{"formula": "IrCl(CO)2 + CO⁺ product channel in the gas-phase dissociation of IrCl(CO)3⁺", "xc": "ωB97M-V//ωB97X-D3(BJ)", "remark": "not checked against measurements", "dissociation energy at 0 K [eV]": 6.78}
{"formula": "antipolar orthorhombic HfO2 (Pbca) with 6.25 cat.% Y, 3.12 cat.% Si and charge-compensating oxygen vacancies (1.56% of O sites)", "case": "relaxed lattice parameters and positions (zero stress), one Hf29Y2SiO63 SQS, no configurational averaging", "xc": "r2SCAN+rVV10", "mean Bader charge of Y [e]": 2.25, "mean Bader charge of Hf [e]": 2.73, "mean Bader charge of Si [e]": 3.30, "mean Bader charge of O [e]": -1.38}
{"formula": "adsorbed O3 on clean In0.5Ga0.5As(110)", "case": "coverage 0.69 per nm², reacted: split into O2 (on As and Ga) and O (on As and Ga), 1 O-O bond opened", "xc": "HSE06-D3//r2SCAN+rVV10", "remark": "the same calculation in r2SCAN+rVV10 missed its lab check; the alloy is an ordered stand-in; other products may be lower", "reactive adsorption energy from the gas (negative if exothermic) [eV]": -4.58}
{"formula": "densified amorphous SiO2", "case": "one HF molecule, at one cell's bottleneck, in a ring of 6 Si and 6 O atoms, centred 1.8 Å from the nearest atom of the undisturbed glass, closest contact H to O 1.38 Å", "xc": "r2SCAN+rVV10", "remark": "the glass is a bond-switching model", "length of the hop over the barrier [Å]": 3.7, "largest net move of an atom of the glass in the hop over the barrier [Å]": 0.5, "barrier of that single hop from its shallower side (at coarser settings) [eV]": 1.15, "barrier of that single hop from its deeper side (at coarser settings) [eV]": 1.17}
{"formula": "ScRu2", "sg": "No. 194", "case": "r2SCAN lattice parameters and atomic positions", "xc": "hybrid DFT (HSE06)", "mean Fermi velocity [×10⁵ m/s]": 4.22}
{"formula": "Cu_2 on Cl-terminated Si(100)-(2×1), one Cl per dimer atom", "case": "not reacted with the substrate", "xc": "rev-vdW-DF2", "remark": "the same calculation in r2SCAN+rVV10 missed its lab check; an atom lies within the surface; rests on an intact structure that is metastable against reacting with the surface", "energy of the heaped or upright form less the flat-lying form [eV]": 1.40}
{"formula": "electron-impact dissociative attachment of SiHFBr2 gas forming SiHFBr and Br⁻", "xc": "r2SCAN-D4//ωB97X-D3(BJ)", "remark": "not checked against measurements", "thermochemical threshold energy at 0 K [eV]": 0.66}
{"formula": "surface reaction cyclo[C(CHC)CHCHCHCH](a) → CHCHCHCHCCHC(a) on the Ir(111) facet", "xc": "r2SCAN+rVV10//rev-vdW-DF2", "remark": "not checked against measurements", "reaction energy (each species adsorbed separately) [eV]": -0.06}
{"formula": "(11-20)-plane 180° domain wall of wz-AlN", "case": "armchair domain wall between opposite polarities, -4% biaxial strain transverse to the polar axis", "xc": "HSE06 on r2SCAN+rVV10 geometries", "remark": "not checked against measurements", "wall energy [mJ/m²]": 347.6, "barrier for the whole wall to move one step [mJ/m²]": 455.1}
{"formula": "hydrogen interstitial defect in amorphous In-Ga-Zn oxide of metal composition In:Ga:Zn = 1:1:2", "case": "number of atoms: 162, sample index: 6, Fermi level: CBM, reference: ½H2", "xc": "HISS", "remark": "a learned potential made the glass; the activation energy is too high, to judge by measurements", "lowest formation energy plus long-range migration barrier (charge +1) [eV]": 0.59}
{"formula": "pseudomorphic Pt on Hf(0001)", "xc": "RPBE", "remark": "the same calculation in r2SCAN+rVV10 missed its lab check on wetting; the slab's magnetism may be an artefact", "energy per atom to add monolayer 1 from the unstrained bulk metal (negative if it wets) [eV]": -1.42, "energy per atom to add monolayer 2 from the unstrained bulk metal [eV]": 0.90, "energy per atom to add monolayer 3 from the unstrained bulk metal [eV]": 0.44, "change in surface energy from the first monolayer, against the bulk metal [J/m²]": -2.52, "binding energy per atom of the first monolayer against free atoms (positive if bound) [eV]": 6.25, "energy per atom to bury the first monolayer under the substrate's top layer [eV]": 0.30}
{"formula": "B on the Si site at the Σ11 (113)[1-10] symmetric tilt grain boundary in fluorite CoSi2", "case": "areal solute density 1/0.94 nm⁻²", "xc": "DFT (r2SCAN)", "remark": "not checked against measurements", "segregation energy from a substitutional site in bulk CoSi2 (negative if bound) (most stable site) [eV]": -1.25}
{"formula": "(110) surface of molybdenum carrying 3.6 Cl per nm² on the terrace", "case": "etch step *MoO2Cl + *Cl → MoO2Cl2(g) (the Mo is an adatom, and takes Cl from the terrace), surface unit cell of 1.12 nm²", "xc": "rev-vdW-DF2//r2SCAN+rVV10", "remark": "not checked against measurements", "activation barrier [eV]": 0.55, "reverse barrier (from an intermediate) [eV]": 0.02, "overall barrier (largest rise from any state to a later one, desorption included) [eV]": 5.30}
{"formula": "amorphous In-Ga-Zn oxide (In:Ga:Zn = 3:2:1)", "case": "O atom (neighbours Ga at 1.89 Å (which has 5 O), Ga at 1.92 Å (5 O), In at 2.13 Å (5 O); 2.59 Å from the defect) at an O vacancy holding one H (charge +1; as H on metal; the missing O was bonded to 3 In and 1 Ga; nearest metals Ga at 2.1 Å, In at 2.2 Å, In at 2.3 Å, In at 2.6 Å and Zn at 3.6 Å)", "xc": "DFT (r2SCAN)", "remark": "such values missed their lab check; a learned potential made the glass; the sign means little, as η is near 1", "quadrupole coupling C_Q of ¹⁷O [MHz]": -4.77, "field-gradient asymmetry η": 0.97}
{"formula": "capture of a free electron by vapor-phase Ru(C6H6)(C4H6) with dissociation to Ru(C4H6)⁻ + C6H6", "case": "ligand: butadiene", "xc": "B2GP-PLYP-D3(BJ)//ωB97X-D3(BJ)", "remark": "not checked against measurements", "thermochemical threshold energy at 0 K [eV]": 3.10}
{"formula": "amorphous gallium-zinc oxide (1:1 Ga:Zn)", "case": "Zn atom (bonded to 4 O at 1.90 to 2.06 Å), pristine, quenched model 2", "xc": "LAK on r2SCAN geometries", "remark": "such values missed their lab check; a learned potential made the glass", "quadrupole coupling C_Q of ⁶⁷Zn [MHz]": 22.0}
{"formula": "isolated neutral Mg–Fe atom pair", "case": "spin-polarized (unrestricted), lowest state found", "xc": "scalar-relativistic r2SCAN", "expectation value of S² (1.6 Å apart)": 6.08, "expectation value of S² (1.8 Å apart)": 6.12, "expectation value of S² (2 Å apart)": 6.16, "expectation value of S² (2.2 Å apart)": 6.20, "expectation value of S² (2.4 Å apart)": 6.22}
{"formula": "amorphous-phase InGaZnO4", "case": "O atom (bonded to 1 In, 1 Ga and 2 Zn; 2.96 Å from the defect) at interstitial H (charge +1; as a hydroxyl; nearest metals Zn at 2.4 Å, Zn at 2.5 Å, Zn at 2.5 Å, In at 2.7 Å and Ga at 2.9 Å)", "xc": "HSE06 on r2SCAN geometries", "remark": "such values missed their lab check; a learned potential made the glass", "quadrupole coupling C_Q of ¹⁷O [MHz]": 3.28}
{"formula": "the gas-phase reaction MoO2(NEt2)2 → MoO2(NEt2) + NEt2", "xc": "a collision-limit estimate on CCSD(T)//PBE0-D3(BJ)", "remark": "not checked against measurements", "log10 of an upper bound on the high-pressure rate constant in s⁻¹ (200 °C)": -15.7, "log10 of an upper bound on the high-pressure rate constant in s⁻¹ (300 °C)": -9.3, "log10 of an upper bound on the high-pressure rate constant in s⁻¹ (400 °C)": -4.9}
{"formula": "the reaction TiF4* + H* → TiF3* + HF* on Si-terminated C49-TiSi2(021) (axes a < c < b)", "xc": "optB88-vdW//rev-vdW-DF2", "remark": "the same calculation in rev-vdW-DF2 missed its lab check; only an estimate, as no saddle converged", "activation barrier from the separately adsorbed reactants [eV]": 1.86}
{"formula": "O vacancy holding two H in amorphous In-Ga-Zn oxide (In:Ga:Zn = 1:3:6)", "case": "mean across sites", "xc": "HSE06 (relaxed in HSE06)", "remark": "a learned potential made the glass; not checked against measurements", "reaction energy per H of filling the vacancy from H2 gas (negative if favourable) (charge 0 when empty and 0 when filled, Fermi level at the conduction band minimum) [eV]": 0.06, "reaction energy per H of filling the vacancy from H2 gas (negative if favourable) (charge +2 when empty and 0 when filled, Fermi level at the conduction band minimum) [eV]": -0.20}
{"formula": "amorphous HfO2 with 6.7 OH per nm²", "case": "reaction Hf(NMe2)4 → HfC8H24N4(H)* (in which the surface's O-H bond parts, with what it took from the surface in brackets; Hf(NMe2)4 = tetrakis(dimethylamido)hafnium) at a full inhibitor layer of (dimethylamino)trimethylsilane (bound by SiMe3(NMe2) + H* → SiC3H9* + C2H7N; 2.5 per nm²), less one molecule per cell,, 1.19 nm² cell", "xc": "rev-vdW-DF2//r2SCAN+rVV10", "remark": "not checked against measurements; from a constrained structure, not a true saddle; one patch of a glass that a learned potential made", "transition-state energy (relative to the separated reactants) [eV]": -0.56, "activation barrier (from the adsorbed state) [eV]": 0.34, "shift of the transition-state energy by the inhibitor (inhibited less uninhibited surface, each at its best site) [eV]": 1.31}
{"formula": "oxygen interstitial defect in amorphous In-Ga-Zn oxide of metal composition In:Ga:Zn = 1:2:1", "case": "charge 0, as a peroxide ion, with O bonded to Ga at 1.93 Å, Zn at 2.11 Å, and O bonded to Ga at 1.93 Å, In at 2.23 Å", "xc": "DFT (r2SCAN)", "remark": "a learned potential made the glass", "O-O bond length [Å]": 1.493, "highest harmonic wavenumber of the defect's atoms, with the host held [cm-1]": 863, "mean Bader charge of that O [e]": -0.71}
{"formula": "magnesium aluminate spinel", "sg": "No. 227", "case": "As_{i} center", "xc": "DFT (r2SCAN)", "remark": "the guest may have taken a host atom's site", "distance from the As atom to its nearest neighbour, Al (charge -3) [Å]": 2.29}
{"formula": "hexagonal gallium nitride", "case": "Si_{Ga}-N_{i}, charge 0, Cs symmetry, local vibrational mode: the highest of 11", "xc": "DFT (r2SCAN)", "isotope shift of the harmonic wavenumber (¹⁵N in place of ¹⁴N at the defect's N) [cm-1]": -25.3, "isotope shift of the harmonic wavenumber (³⁰Si in place of ²⁸Si at the defect's Si) [cm-1]": -3.4, "isotope shift of the harmonic wavenumber (¹⁵N in place of ¹⁴N at an N 1.45 Å from the defect's N) [cm-1]": -9.2}
{"formula": "Y3Rh3Ga8", "sg": "No. 71", "case": "r²SCAN geometry, a < b < c setting", "xc": "PBEsol + Boltzmann transport with a constant mean free path", "remark": "the same calculation in r2SCAN missed its lab check; the mean Hall coefficient's sign depends on the scattering that is assumed", "ordinary weak-field Hall coefficient at 295 K (negative if electron-like) (field along a) [×10⁻¹⁰ m³/C]": -3.96, "ordinary weak-field Hall coefficient at 295 K (negative if electron-like) (field along b) [×10⁻¹⁰ m³/C]": 3.10, "ordinary weak-field Hall coefficient at 295 K (negative if electron-like) (field along c) [×10⁻¹⁰ m³/C]": 3.10, "ordinary weak-field Hall coefficient at 295 K (negative if electron-like) (averaged over directions) [×10⁻¹⁰ m³/C]": 0.749}
{"formula": "TaI5* + AlI2* → TaI4* + AlI3* step on the (110) surface of Al3Ta with Al termination", "xc": "RPBE//rev-vdW-DF2", "activation barrier from the separately adsorbed reactants [eV]": 0.25}
{"formula": "vitreous ZrO2", "case": "reaction Zr-O + NH3 → Zr-NH2 + H-O of one molecule with one Zr-O bond, for cleavage of one 2.03 Å bond selected for a low transition-state energy, where the attacked Zr has 7 O neighbors and the departing O has 3 Zr neighbors, with angles of 106° and 110° to the bond at that O", "xc": "PBE0-D3(BJ) on r2SCAN+rVV10 geometries", "remark": "barely checked against measurements; a learned potential made the glass; other bonds change too; probably about 0.2 eV too low, to judge by coupled cluster on molecules; the search is unsure in glasses with a metal; the attacked bond doesn't fully break", "transition-state energy (relative to the free gas and the empty glass) [eV]": 0.13}
{"formula": "Li and Sc co-doped wurtzite ZnO (25% and 25% of cation sites, respectively)", "case": "single-domain, fully relaxed Zn24Li12Sc12O48 supercell, one special quasi-random structure", "xc": "DFT (PBEsol)", "remark": "not checked against measurements", "elastic constant C11 [GPa]": 144, "elastic constant C12 [GPa]": 94, "elastic constant C13 [GPa]": 92, "elastic constant C33 [GPa]": 100, "elastic constant C44 [GPa]": 48}
{"formula": "gaseous YI", "case": "name: yttrium monoiodide", "xc": "ωB97X-D3(BJ)", "Hirshfeld charge on the Y atom [e]": 0.23, "Hirshfeld charge on the I atom [e]": -0.23}
{"formula": "polar orthorhombic (Pca21) HfO2 with Sc on 6.25% of the cation sites and compensating vacancies on 1.56% of the O sites", "case": "(111) film at +3% biaxial strain, one quasi-random Hf30Sc2O63 cell", "xc": "r2SCAN+rVV10", "density [g/cm³]": 9.777, "effective polar phonon frequency [cm-1]": 262}
{"formula": "the gas-phase oxidative addition PtCl2(CO) + SiH2Cl2 → Pt(SiH2Cl)Cl3(CO)", "xc": "transition-state theory with Eckart tunneling on ωB97M-V//ωB97X-D3(BJ)", "remark": "this method missed its lab check on rates; part of the path wasn't followed, so the barrier may be higher; overstated, as the saddle lies below the reactants; may be far slower at low pressure", "log10 of the reaction probability per collision (100 °C, high-pressure limit)": -2.7, "log10 of the reaction probability per collision (200 °C, high-pressure limit)": -3.4, "log10 of the reaction probability per collision (300 °C, high-pressure limit)": -3.9, "log10 of the reaction probability per collision (400 °C, high-pressure limit)": -4.2}